Calculated properties

r2SCAN+rVV10 run on amorphous HfO2 film surface with an areal OH density of 6.7/nm², H2 adsorbed on a full inhibitor layer of (dimethylamino)trimethylsilane (bound by SiMe3(NMe2) + H* → SiC3H9* + C2H7N; 2.5 per nm²), lateral cell area: 1.19 nm² (remark: this method missed its lab check on layers' densities and losses; one patch of a glass that a learned potential made) finished: molecular adsorption energy (negative if bound) = -0.13 eV
r2SCAN run on low-density a-InGaZnO4 (ρ = 5.24 g/cm³), O atom (bonded to 2 In and 1 Zn; 3.01 Å from the defect) at an O vacancy (charge +2; the missing O was bonded to 1 In, 1 Ga and 1 Zn; nearest metals In at 1.8 Å, Zn at 2.1 Å, Ga at 2.5 Å, Zn at 2.8 Å and Zn at 3.1 Å) (remark: such values missed their lab check; a learned potential made the glass; includes a lasting rearrangement of the glass) finished: quadrupole coupling C_Q of ¹⁷O = 6.09 MHz, field-gradient asymmetry η = 0.63
rev-vdW-DF2 run on Al in place of one Co atom 0.1 Å below the Co/Si-terminated CoSi(100) surface (remark: this method missed its lab check on pure metals) finished: segregation energy (from the like site 4.3 Å deep, negative if this site is favored) = -1.33 eV
RPBE on r2SCAN+rVV10 geometries run on single Ag adatom on suspended graphene with a 555-777 divacancy (3 pentagons, 3 heptagons) (remark: the same calculation in r2SCAN+rVV10 missed its lab check) finished: binding energy (at its deepest site, against the free atom, positive if bound) = 0.32 eV, energy relative to the free atom (at the transition state for passing through) = 6.03 eV, energy relative to an adatom on the pristine sheet (at its deepest site) = -0.56 eV, energy relative to an adatom on the pristine sheet (at the transition state for passing through) = 5.79 eV
r2SCAN run on amorphous Ga2O3, O atom (bonded to 3 Ga; 3.53 Å from the defect) at an O vacancy (charge +2; the missing O was bonded to 4 Ga; nearest metals Ga at 1.9 Å, Ga at 2.1 Å, Ga at 2.4 Å, Ga at 2.6 Å and Ga at 3.1 Å) (remark: not checked against measurements; a learned potential made the glass; without the cell's charged background, about 0.2 eV higher per unit of positive charge; with the core hole its sign may differ) finished: initial-state O 1s binding-energy shift (relative to its element's mean in the defect-free film) = 0.47 eV, initial-state O 1s binding-energy shift (relative to the same atom without the defect) = 0.38 eV
PBEsol run on Ge-doped polar orthorhombic ZrO2 (Pca2₁) with Ge on 6.25% of cation sites, (111) film, -1% biaxial strain, Zr30Ge2O64 SQS cell, homogeneous polarization switching with polar and spacer layers interchanged (remark: not checked against measurements) finished: switching barrier = 15.7 meV per formula unit, energy of the reversed state relative to the start, with the dopants left in place = 0.0 meV per formula unit, spontaneous polarization (half the charge switched along c) = 47.1 μC/cm²
LDA on r2SCAN+rVV10 geometries run on Zr-for-Al substitution at the (10-10) 180° domain wall of wurtzite-structure AlN, zigzag IDB*, defect charge +1 e, 1 defect/185 Å² of domain wall (remark: not checked against measurements; uncorrected for its images' field, which can attract the wall) finished: binding energy to the wall (positive if they attract) = 0.057 eV, size of its energy difference between the two domains = 0.000 eV
transition-state theory on r2SCAN+rVV10 run on bare Cu(111), reaction HfCp(NMe2)3 → C11H22HfN3* + H* (by C-H scission; HfCp(NMe2)3 = (cyclopentadienyl)tris(dimethylamido)hafnium) at a full inhibitor layer of HCOOH (bound by HCOOH → CHO2* + ½ H2; 6.7 per nm²), 1.48 nm² cell, gas at 10 Pa (remark: not checked against measurements; an unconfirmed saddle; the inhibitors move aside, over an unknown barrier; with estimated vibrations) finished: Arrhenius activation energy of the reaction from the adsorbed state (250 °C) = 0.51 eV, log10 of the prefactor of the reaction from the adsorbed state in s⁻¹ (250 °C) = 12.7, log10 of the rate constant of the reaction from the adsorbed state in s⁻¹ (250 °C) = 7.8, log10 of the reverse rate constant in s⁻¹ (250 °C) = 6.3, log10 of the reaction probability per collision (250 °C) = -3.3
r2SCAN+rVV10 run on YF3(010), reaction Y* + F* + HI(g) → YI* + HF(g) at a top Y atom (originally bonded to 8 F), 1.66 nm² cell (remark: not checked against measurements) finished: reaction energy of the ligand's uptake = 0.17 eV
harmonic transition-state theory on optB88-vdW//rev-vdW-DF2 run on reaction AlH3(N(CH3)3)* → AlH2(N(CH3)3)* + H* on Al/Ni-terminated NiAl(110) precovered with 1.8 (Cp) per nm², simulation cell of 1.64 nm² in the surface plane (remark: the same calculation in rev-vdW-DF2 missed its lab check on clean surfaces' barriers; may be too fast, as any rise to the separated fragments isn't counted) finished: log10 of the forward rate constant in s⁻¹ (200 °C) = 11.3, log10 of the forward rate constant in s⁻¹ (300 °C) = 11.7, log10 of the forward rate constant in s⁻¹ (400 °C) = 11.9, log10 of the reaction probability per collision from the gas (300 °C, if the layer doesn't block it) = 0.0
r2SCAN with HSE06 band edges run on zinc-blende BP (F-43m), interstitial Co (remark: a lower state may be missing) finished: highest stable charge = 1 e, lowest stable charge = -1 e
r2SCAN+rVV10 run on slab model of the tetragonal ZrO2 (100) surface (P42/nmc, free-standing, 16 cation layers), Miller indices referred to a 3.6 × 3.6 × 5.2 Å cell, clean surface (remark: the same calculation in HSE06 missed its lab check; the k-mesh can miss a band edge) finished: ionisation energy (from the bulk band edge, mean of both faces) = 6.17 eV